When vanadium (V, which isn't a vacancy) on Sn's site in rutile SnO2 (space group P42/mnm) (net spin 1 μB at charge 0 and 2 μB at charge -1) is calculated with DD-r²SCAN, the configuration coordinate displacement ΔQ for the 0/-1 transition is 1.08 amu^½ Å and the max. atomic displacement, 0/-1 is 0.09 angstrom.
We ran r²SCAN ΔSCF on Cd on In's site next to Si on In's site in zinc-blende InP (space group F-43m) (charge 0, atom: P with 1 Si at 2.26 Å, 2 In at 2.60 Å and 1 Cd at 2.61 Å, 2.3 Å from the defect) (remark: such values missed their lab check, which had only other elements; one k-point can split like atoms by about 0.3 eV) and found that its P 2p core-level shift relative to the perfect crystal is 0.21 eV, its P 2p initial-state CLS vs. defect-free bulk is 0.14 eV and its screening contribution to the P 2p binding-energy shift with respect to the pristine crystal is 0.07 eV.
When a free-standing (0001) film of 6 cation layers cut from hexagonal (P-3m1) La2O3 (indexed on a 3.9 × 3.9 × 6.1 Å cell, 2×2 cell, bare, doped with 1 Sc for La per 53 Å² cell, dopants in the middle layers) is calculated with r²SCAN+rVV10 (remark: not checked against measurements; the k-mesh can miss a band edge), the ionisation energy I measured to the upper of the slab's two vacuum levels is 5.74 eV, the ionization energy of the surface with the lower vacuum level is 5.27 eV, the electron affinity χ on the side with the higher vacuum level is 1.69 eV, the electron affinity E_ea of the termination with the lower vacuum energy is 1.22 eV and the calculated VBM–CBM gap (counting any surface states) is 4.05 eV.
When a single adatom of Co on Cu(100) with one quarter of its top-layer sites taken by Cr is calculated with transition-state theory on PBEsol (remark: not checked against measurements; the added element's arrangement is assumed; the prefactor is assumed, and may be tenfold off), the adatom-surface atom exchange rate per path at 25 °C is 0.011 s⁻¹, the adatom-surface atom exchange rate per path at 100 °C is 9.5 s⁻¹, the adatom-surface atom exchange rate per path at 250 °C is 20000 s⁻¹ and the adatom-surface atom exchange rate per path at 400 °C is 1.4e+06 s⁻¹.
When the reaction N-H* + N-Zr(NMe2)3* → (N)2Zr(NMe2)2* + HNMe2 (later ligand exchange; following N-H* + Zr(NMe2)4 → N-Zr(NMe2)3* + HNMe2; the grafted Zr is bonded to one NH and one NH2 of the surface) on β-Si3N4(0001) with respective NH2 and NH surface densities of 6.0 and 6.0 nm⁻² (A_cell = 1.50 nm²) is calculated with HSE06-D3(BJ)//r²SCAN+rVV10 with a ωB97M-V cluster correction (remark: not checked against measurements; may be largely strain), the energy of the separated products relative to the initial state is 0.64 eV, the ΔE_r to the adsorbed state, before desorption is -0.09 eV and the desorption energy of the gas-phase product is 0.73 eV.
When F_O in amorphous Ga-Zn oxide (Ga:Zn = 1:1) (site average, E_F at the conduction-band edge, referenced to ½F2 and ½O2) is calculated with r²SCAN (remark: a learned potential made the glass; not checked against measurements; some of its traps are shallow in r2SCAN, and may ionise in a larger cell), the defect formation energy, q = -1 is 0.57 eV.
When Ca_Ga-H_i in beta-Ga2O3 (space group C2/m) (charge +1, spin 1/2, on the Ga site with 6 O at a mean 2.00 Å, about C1 symmetry, nucleus: Ga with 4 O at 1.80 to 1.90 Å, 1.9 Å from the atom with the most spin) is calculated with DD-PBE0 on HSE06 geometries, the ⁶⁹Ga quadrupolar coupling constant C_Q is 35.9 MHz and the Voronoi atomic spin population ρ is -0.005 electrons.
When an O atom (bonded to 4 In; 3.10 Å from the defect) at interstitial H (charge -1; as a hydroxyl; nearest metals Zn at 2.2 Å, In at 2.3 Å, In at 2.6 Å, In at 2.8 Å and In at 3.4 Å) in amorphous indium zinc oxide with an atomic In:Zn ratio of 5:1 is calculated with LAK on r²SCAN geometries (remark: such values missed their lab check; a learned potential made the glass; it may ionize in a larger cell; metals trap two of the electrons, and in HSE06 such forms are almost never as stable as charge +1), the ¹⁷O quadrupolar coupling constant C_Q is 1.84 MHz.
We ran r²SCAN+rVV10 on WCl5 adsorbed on Ge(100)-(2×1), with one Cl on each dimer atom (coverage 0.78 per nm², intact) (remark: not checked against measurements) and found that its binding energy to the surface (negative if bound) is -0.40 eV.
We ran r²SCAN+rVV10 on the polar Pca2₁ phase of HfO2 with 9.38 cat.% Ga and 9.38 cat.% V (zero pressure, one Hf26Ga3V3O64 SQS) (remark: not checked against measurements) and found that its average high-frequency dielectric constant ε_∞ is 5.02.
We ran PBEsol on the band of the bend of OH bonded to Si (mixed with the Si-O stretch of OH bonded to Si; motion of the slab's own bonds; the lower in wavenumber of 2 such; one mode per cell) at the reacting site before the step Hf-O-H* + SiMe3(NMe2) → Hf-O-SiMe3* + HNMe2 (earlier: HfCl4 binds at O-H and loses Cl as HCl, then H2O replaces the grafted group's Cl with OH, releasing HCl (three times)) on α-cristobalite SiO2(101) with 4.9 single silanols per nm² (1.6 nm² cell) (remark: not checked against measurements) and found that its infrared band strength per cell for out-of-plane polarisation is 2.6 km/mol.
We ran ωB97M-V/C-PCM//B3LYP-D4 on the aqueous cleavage of the Si-H bond of Si-H at a corner of a ten-atom cage cut from silicon and capped with H, as on a (111) face (a cluster model of silicon) by acid hydrolysis with H3O⁺ (with 3 extra water molecules treated explicitly, 1 mol L⁻¹ etchant, direct pathway involving no adduct) (remark: this method missed its lab check; probably too high, as the hydronium must stay beside the bond) and found that its Δ‡G at 25 °C (greatest increase from the reactants or any preceding local minimum) is 197.2 kJ mol⁻¹ and its per-bond log10 TST rate (rate in s⁻¹) for 1 M etchant at T = 25 °C is -21.7.
When the band of the rock of CH2 bonded to C and Ga (3 modes per cell) at the reacting site after the step O-H* + GaEt3 → O-GaEt2* + C2H6 on hydroxylated m-HfO2(-111) with 2.3 terminal and 2.3 bridging OH groups per nm² (1.3 nm² per periodic cell) is calculated with r²SCAN+rVV10 (remark: the product may have lower forms), the contrib. of named motion to band is 45 %.
When an added N atom (bonded to 1 Ga at 1.93 Å, 1 Al at 1.95 Å and 2 In at 2.14 to 2.29 Å; 0.6 Å into the amorphous InGaZnO4 from the interface) at an O vacancy with 2 N in place of 2 O beside it (charge 0; 0.6 Å into the amorphous InGaZnO4 from the interface) in a stack of amorphous InGaZnO4 capped with amorphous Al2O3 is calculated with HSE06 (remark: one small model of the interface; includes a wider rearrangement of the stack), the IAO partial charge on N in the ground state is -0.98 e.
When solid Tm(C2H12B2N)3(thf) (C2H12B2N has SMILES [BH3-][N+]([BH3-])(C)C) (molecular crystal, space group P21/c, 4 formula units per primitive cell) is calculated with rev-vdW-DF2 (remark: this method missed its lab check on differences between like compounds), the zero-point energy change on sublimation is -1.8 kJ mol⁻¹.
We ran DD-r²SCAN on F_O in C-type Sc2O3 (total spin moment of 0 μB in the +1 charge state and 1 μB in the 0 charge state) (remark: such values missed their lab check) and found that its vertical defect-to-conduction-band transition energy, initial charge 0 is 2.27 eV and its E_em^vert (h⁺ capture, initial q = 0) is 4.44 eV.
When interstitial S at the 1/2⟨110⟩ 60° dislocation in Au (space group Fm-3m) (Burgers vector 1/2⟨110⟩, line along ⟨110⟩, glide plane (111), one defect per 8.7 Å of line) is calculated with PBEsol, the d_NN(S) at the dislocation core is 2.40 angstrom, the Löwdin Q(S), core site is -0.51 e, the distance from the dislocation core center to the most stable site is 2.6 angstrom and the excess Voronoi volume of its most stable site in the clean dislocation core is 2.9 %.
When magnesium- and tungsten-codoped wurtzite GaN, with 6.25% and 2.08% of cation sites occupied, respectively (stress-free, one Ga44Mg3WN48 SQS, homogeneous ferroelectric reversal along the path through the layered-hexagonal nonpolar reference) is calculated with PBEsol (remark: not checked against measurements), the ΔE_sw (switching barrier) is 392.2 meV per formula unit, the energy difference between the reversed and initial states at fixed dopant positions is -3.0 meV per formula unit and the spontaneous polarisation along c, taken as half the switched charge is 132.0 μC/cm².
When a Pca2_1 ZrO2 (101) slab in vacuum (8 cation layers) (polar axis: c, biaxial strain: +1.5%, adsorbates: none) is calculated with r²SCAN+rVV10 (remark: this method missed its lab check; it may have no barrier to the lower form; only metastable), the expansion (+) or contraction (−) of the 7–8 cation layer spacing relative to bulk (numbering starts at the face the polarization points toward) is -7.2 %.
When an F atom (bonded to C, and to Al of the surface) of intact adsorbed hexafluorobutadiene on bare (10-10) face of AlN (areal coverage of 1.08 per square nanometer) is calculated with r²SCAN ΔSCF on r²SCAN+rVV10 geometries (remark: not checked against measurements; at best metastable, as a reacted form is lower), the F 1s XPS peak shift on the binding-energy scale (zero at F bonded to C in gas-phase C4F6, with its heavy neighbor 1.35 Å away) is -0.77 eV, the initial-state part of the F 1s shift (relative to F bonded to C in gaseous C4F6, 1.35 Å from its heavy neighbour) is 1.09 eV and the final-state (screening) part of the F 1s shift (relative to F bonded to C in gaseous C4F6, 1.35 Å from its heavy neighbour) is -1.86 eV.
When the reaction O-H* + Ti(NMe2)4 → O-Ti(NMe2)3* + HNMe2 (first ligand exchange) on GaN(0001) with θ(OH) = 0.75 and θ(H2O) = 0.25 per top-layer Ga atom (in-plane supercell area 1.05 nm²) is calculated with ωB97M-V//r²SCAN+rVV10 (remark: not checked against measurements; other bonds change too; the polar slab has an unscreened field), the energy change on going from the separated reactants to the separated products is -2.74 eV and the reaction energy from separated reactants to adsorbed products, before desorption is -1.48 eV.
When a Ga atom (bonded to 4 O; 4.00 Å from the defect) at an O vacancy holding one H (charge +1; as H on metal; the missing O was bonded to 2 In and 2 Ga; nearest metals Ga at 1.9 Å, Ga at 2.2 Å, In at 2.4 Å, In at 2.4 Å and Zn at 3.5 Å) in a-In–Ga–Zn–O with cation ratio In:Ga:Zn = 2:3:1 is calculated with HSE06 on r²SCAN geometries (remark: such values missed their lab check; a learned potential made the glass), the C_Q(⁷¹Ga) is 17.5 MHz.
When a free-standing (110) slab, 0.47 nm thick, of HfSi2 (space group Cmcm) (8-layer slab, Si-terminated on both sides, outermost Si–Si interlayer spacing 0.38 Å before relaxation, transport along [001] at 300 K) is calculated with RPBE on rescaled r²SCAN geometries (remark: not checked against measurements), the ballistic conductance normalised to width is 4.12 G₀/nm, the conductance per unit cross-section in the ballistic limit is 0.668 ×10¹⁵ S/m², the ballistic conductance per unit area relative to bulk is 1.56 and the ratio of electrical conductivity to that of the bulk for a common constant relaxation time is 1.28.
When a free-standing (101) slab, 0.39 nm thick, of Ta2Si (space group I4/mcm) (6 atomic planes, Ta termination top and bottom, bulk-truncated d_12(Ta–Si) = 0.34 Å, 300 K, I ∥ [1-1-1]) is calculated with PBEsol + non-self-consistent spin-orbit coupling on rescaled r²SCAN geometries (remark: not checked against measurements), the ballistic conductance normalised to width is 2.28 G₀/nm, the conductance per unit cross-section in the ballistic limit is 0.454 ×10¹⁵ S/m², the ballistic conductance per unit area relative to bulk is 1.54 and the ratio of electrical conductivity to that of the bulk for a common constant relaxation time is 1.14.